PaUO4 in P4/mmm | r2SCAN+U | absolute value of the spin moment μ_S at the Pa site (SOC included): 0.32 Bohr magnetons | absolute value of the spin moment μ_S at the U site (SOC included): 2.00 Bohr magnetons | total spin magnetization with SOC: 2.77 μB per formula unit
Sr2MgAg3Ga4 in P-4m2 | r²SCAN | mean atoms-in-molecules (AIM) charge on Sr: 1.39 e | mean atoms-in-molecules (AIM) charge on Mg: 1.43 e | mean atoms-in-molecules (AIM) charge on Ag: -0.79 e | mean atoms-in-molecules (AIM) charge on Ga: -0.46 e
KV2AsO8 in C2/m | r²SCAN | electric field gradient V_zz at K: -2.28 ×10²¹ V/m² | K quadrupolar asymmetry parameter η_Q: 0.21 | absolute value of eQV_zz/h at the potassium nucleus: 3.32 MHz | highest K NQR frequency: 1.67 MHz | electric field gradient V_zz at V: -2.16 ×10²¹ V/m² | V quadrupolar asymmetry parameter η_Q: 0.68
LiDyTe2 in P-3m1 | r2SCAN+rVV10 | electron DOS effective mass: 1.4 m_0 | 300 K effective density of conduction-band states N_C: 4e+19 cm^-3 | spacing of the two lowest CBs: 2.44 eV | hole effective mass: 0.42 m_0 | hole DOS mass m_dh: 1.3 m_0 | N_V (300 K): 3.8e+19 cm^-3
Nb2Co2Ga in Immm | r²SCAN | gallium 4p occupation number per atom: 2.5 | band center ε_4p − E_F of occupied Ga states: -3.49 eV
Mg2Au5 in C2/c | r²SCAN | average volume per atom: 17.4 Å3/atom
RhPd2In6 in P-3m1 | r²SCAN | average volume per atom: 21.5 Å3/atom
Mg2ZnNiO4 in P2/m | r2SCAN+U | mean atoms-in-molecules (AIM) basin volume for Mg: 4.4 Å^3 | mean atoms-in-molecules (AIM) basin volume for Zn: 8.4 Å^3 | mean atoms-in-molecules (AIM) basin volume for Ni: 8.7 Å^3 | mean atoms-in-molecules (AIM) basin volume for O: 12.2 Å^3
Au2GaBi in R-3m | r²SCAN | Au 5d PDOS at E_F (states/eV/Au atom): 0.092 | Ga 4s PDOS at E_F (states/eV/Ga atom): 0.10 | Ga 4p PDOS at E_F (states/eV/Ga atom): 0.43 | Bi 6s PDOS at E_F (states/eV/Bi atom): 0.029 | Bi 6p PDOS at E_F (states/eV/Bi atom): 0.61
La4RuIn12 in Im-3m | r²SCAN | elastic constant C11: 112 GPa | elastic constant C12: 40.5 GPa | elastic constant C44: 33.8 GPa
C12H24Br2N6S3Zn in R3 | r2SCAN+rVV10 | conduction-band effective mass: 6.30 m_0
LaYIn6 in P4/mmm | r²SCAN | electronic density of states at the Fermi level N(E_F): 0.51 per eV per atom
CuAg2In2 in C2/c | r²SCAN | unscreened Drude plasma frequency ħω_p: 5.95 eV | lowest principal unscreened plasma frequency: 5.25 eV | lowest volume plasmon energy E_p: 10.29 eV | plasmonic FOM (−Re ε/Im ε) at 633 nm: 1.2 | solar absorptance of an opaque sample: 21 % | luminous transmittance T_lum for a 10 nm thin film: 17 %
Bi2Sn5S8 in P-3m1 | r2SCAN+rVV10 | mass per unit volume: 5.65 g/cm^3
SrNiAl4 in Pmma | r²SCAN | distance between the nearest nickel and aluminum atoms: 2.29 angstrom | distance between the nearest strontium and nickel atoms: 3.17 angstrom
Sc2MnFe2 in Pmmn | r²SCAN | electronic density of states at the Fermi level N(E_F): 0.72 per eV per atom
alpha-Cu2As2O7 | r²SCAN | net spin moment: 0.00 μ_B/atom
Ba2MgS2Cl2 in I4/mmm | r2SCAN+SOC | magnitude of the valence-band spin splitting: 0.00 meV | valence-band spin-splitting coefficient α: 0.00 eV Å | spin splitting of the conduction band: 0.00 meV | CB spin-splitting coefficient α: 0.00 eV Å
Ba2ZnBiAs in P21/m | r2SCAN shifted to the HSE06 gap+SOC | refractive index at 589 nm for light polarized along b: 2.90 | refractive index for 589 nm light polarised parallel to the c-axis: 3.34 | index of refraction for 589 nm light polarized perpendicular to the bc-plane: 3.72
ordered CuGa1.5Al0.5 in P-4m2 | r²SCAN | copper 3d occupation number per atom: 9.6 | band center ε_3d − E_F of occupied Cu states: -4.13 eV | gallium 4s occupation number per atom: 1.2 | band center ε_4s − E_F of occupied Ga states: -6.55 eV | gallium 4p occupation number per atom: 2.2 | band center ε_4p − E_F of occupied Ga states: -3.73 eV
MgAg7Zn4 in P-1 | r²SCAN | mean atoms-in-molecules (AIM) basin volume for Mg: 6.0 Å^3 | mean atoms-in-molecules (AIM) basin volume for Ag: 18.9 Å^3 | mean atoms-in-molecules (AIM) basin volume for Zn: 14.2 Å^3
V4ReRu in P4/mmm | r²SCAN | electric field gradient V_zz at Re: -0.46 ×10²¹ V/m² | Re quadrupolar asymmetry parameter η_Q: 0.00 | absolute value of eQV_zz/h at the rhenium nucleus: 21.4 MHz | highest Re NQR frequency: 6.42 MHz | electric field gradient V_zz at Ru: -3.55 ×10²¹ V/m² | Ru quadrupolar asymmetry parameter η_Q: 0.00
KCaScCl6 in P-31c | r2SCAN+rVV10 | computed minimum direct energy gap: 4.67 eV
ordered Ba0.5Ca0.5Sn3 in P-6m2 | r²SCAN | closest Sn–Sn contact distance: 3.07 angstrom | distance between the nearest barium and tin atoms: 3.57 angstrom | distance between the nearest calcium and tin atoms: 3.57 angstrom
MnRh6Pd in P4/mmm | r²SCAN | elastic constant C11: 339 GPa | elastic constant C12: 185 GPa | elastic constant C13: 180 GPa | elastic constant C33: 341 GPa | elastic constant C44: 151 GPa | elastic constant C66: 149 GPa
Sr2IBrF2 in P4mm | r2SCAN+rVV10 | in-plane (ab) hole effective mass: 1.1 m_0
BaMg2PtAu in I4mm | r²SCAN | N(E_F) with SOC: 0.40 per eV per atom
Fr2CrCl5·4H2O in C2/c | r2SCAN+U | energy above the convex hull: 0.0 meV atom⁻¹ | mass per unit volume: 3.30 g/cm^3 | ΔE_f with SOC: -1.426 eV per atom
Zr5FePb3 in P63/mcm | r²SCAN | fractional change in magnetic moment per fractional change in volume: 1.07 | K: 105 GPa
CuAu-ordered GaAs0.5P0.5 in P-4m2 | r²SCAN | shear modulus of elasticity: 52.6 GPa | Young's modulus: 130 GPa | transverse contraction ratio: 0.23 | mass per unit volume: 4.75 g/cm^3 | K: 79.9 GPa | universal anisotropy index A^U: 0.42
ordered PbZr0.2Ti0.8O3 in Cmm2 | r²SCAN | conduction-band effective mass: 1.20 m_0
BaNi2Bi2 in I4/mmm | r²SCAN | worst-axis resistivity scaling figure of merit ρ_0 × λ: 25.7 ×10⁻¹⁶ Ω m²